| crystal | symmetry | method | G [GPa] | E-modulus [GPa] |
|---|---|---|---|---|
| Be9C3N2 | P2/m | r²SCAN | 203 | 459 |
| hexagonal Ca3(BO3)P | P63/mmc | r²SCAN | 49 | 119 |
| orthorhombic NaNpO3 | Pnma | r²SCAN | 34 | 89 |
| cubic ScCu4Cd | F-43m | r²SCAN | 60 | 156 |
| BaZr2Al2O | P4/mmm | r²SCAN | 49 | 120 |
| trigonal LiAsTeO6 | P-31c | r²SCAN+rVV10 | 47 | 119 |
| trigonal AcO | P-3m1 | r²SCAN+rVV10 | 23 | 59 |
| orthorhombic CsCu6O8 | Immm | r²SCAN | 13 | 33 |
| tetragonal Ti3Ga | I4/mmm | r²SCAN | 66 | 166 |
| tetragonal lanthanum dicarbide | I4/mmm | r²SCAN+rVV10 | 40 | 105 |
| monoclinic AlWO4 | P21/c | r²SCAN+U | 133 | 338 |
| zincblende magnesium sulfide | - | r²SCAN | 21 | 57 |
| monoclinic Gd16Bi2O27 | C2/m | r²SCAN | 53 | 141 |
| monoclinic ordered HfTe0.5S1.5 | C2/m | r²SCAN+rVV10 | 21 | 50 |
| orthorhombic Ca3Lu2Ge5 | Cmcm | r²SCAN | 46 | 112 |
| cubic HfNi7 | Fm-3m | r²SCAN | 87 | 227 |
| Sc2AlN | C2/c | r²SCAN | 83 | 198 |
| monoclinic MgMnV2O8 | C2/m | r²SCAN+U | 57 | 142 |
| tetragonal HgZn15Ga2Al2S16Cl12 | P-4 | r²SCAN+rVV10 | 18 | 45 |
| orthorhombic Ce2MnN3 | Immm | r²SCAN+rVV10 | 108 | 264 |
| tetragonal Y7InN7 | P4/mmm | GGA-PBEsol | 100 | 240 |
| MgTaNb2 | Cmme | r²SCAN | 35 | 95 |
| tetragonal LuPaO4 | I41/amd | r²SCAN | 90 | 238 |
| rhombohedral ThMo6Se6S2 | R-3 | r²SCAN+rVV10 | 55 | 139 |
| monoclinic Cu28Be3Ge5 | Cm | r²SCAN | 43 | 119 |
| SrYMgTaO6 | P-1 | r²SCAN | 85 | 216 |
| orthorhombic MnPt4 | Cmmm | r²SCAN | 88 | 236 |
| monoclinic NaMgZnBeScSe5 | Pm | r²SCAN | 20.9 | 55.4 |
| orthorhombic InTe3 | Cmcm | r²SCAN+rVV10 | 15 | 39 |
| monoclinic Rb4P2S6 | P21/c | r²SCAN+rVV10 | 9 | 24 |
| PdAuRe2N4 | Pmm2 | r²SCAN | 129 | 335 |
| monoclinic Cu2Ti5O12 | P21/c | r²SCAN+U+rVV10 | 93 | 243 |